DFT results

vacancy-compensated Be-doped Pca2₁ HfO2, Be on 9.38% of cation sites and vacancies on 4.69% of O sites, stress-free, Hf29Be3O61 SQS supercell, one configuration by r²SCAN (remark: not checked against measurements; the polar phase is strongly distorted; a more distorted form of the stress-free polar phase is lower) => mean high-frequency relative permittivity 4.49
ZrO2, tetragonal, S.G. P42/nmc, cation sites 3.12% Gd and 3.12% Nb, stress-free, Zr30GdNbO64 SQS supercell, one configuration by PBEsol (remark: not checked against measurements) => mean high-frequency relative permittivity 5.59
vacancy-compensated Al-doped Pca2₁ HfO2, Al on 6.25% of cation sites and vacancies on 1.56% of O sites, stress-free, Hf30Al2O63 SQS supercell, one configuration by PBEsol (remark: not checked against measurements) => mean high-frequency relative permittivity 5.03
tetragonal (P42/nmc) ZrO2 with Sn on 3.12% of the cation sites and uncompensated vacancies on 3.12% of the O sites, stress-free, one quasi-random Zr31SnO62 cell by PBEsol (remark: not checked against measurements) => mean high-frequency relative permittivity 5.96
P42/nmc-phase ZrO2 with 3.12% O-site vacancies left uncompensated, lattice-matched to the (111) plane of the polar phase at -2% biaxial strain, in its own lowest-energy orientation, Zr32O62 supercell by LDA (remark: not checked against measurements) => mean high-frequency relative permittivity 6.28
Si:ZrO2, tetragonal P42/nmc, 6.25% cation-site substitution with 1.56% O-site vacancies that are not charge-compensated, stress-free, Zr30Si2O63 SQS supercell, one configuration by HSE06 (remark: not checked against measurements; the tetragonal cell is distorted, and is tetragonal only on average) => mean high-frequency relative permittivity 4.77
tetragonal (P42/nmc) ZrO2 with Ti on 37.5% of the cation sites, stress-free, one quasi-random Zr20Ti12O64 cell by r²SCAN+rVV10 (remark: not checked against measurements; the tetragonal cell is distorted, and is tetragonal only on average) => mean high-frequency relative permittivity 5.57
Gd-doped monoclinic HfO2 (P21/c) with Gd on 6.25% of cation sites and charge-compensating vacancies on 1.56% of O sites, stress-free, Hf30Gd2O63 SQS supercell, one configuration by PBEsol (remark: not checked against measurements) => mean high-frequency relative permittivity 4.88
tetragonal (P42/nmc) phase of Hf0.25Zr0.75O2 doped with Sc on 6.25% of cation sites, with 1.56% of the O sites vacant for charge compensation, stress-free, Zr23Hf7Sc2O63 SQS supercell, one configuration by LDA (remark: not checked against measurements) => mean high-frequency relative permittivity 5.47
tetragonal (P42/nmc) HfO2, clamped to the polar phase's (011) plane at -1% biaxial strain, in its own lowest orientation by LDA (remark: not checked against measurements; the tetragonal cell is distorted, and is tetragonal only on average) => mean high-frequency relative permittivity 5.13
P21/c monoclinic phase of Hf0.5Zr0.5O2 with Ge dopants occupying 18.8% of cation sites, stress-free, Hf13Zr13Ge6O64 SQS supercell, one configuration by HSE06 (remark: not checked against measurements; the monoclinic phase is strongly distorted) => mean high-frequency relative permittivity 4.30
polar orthorhombic (Pca21) Hf0.5Zr0.5O2 with La on 18.8% of the cation sites and compensating vacancies on 4.69% of the O sites, stress-free, one quasi-random Hf13Zr13La6O61 cell by r²SCAN (remark: not checked against measurements; the polar phase is strongly distorted) => mean high-frequency relative permittivity 4.74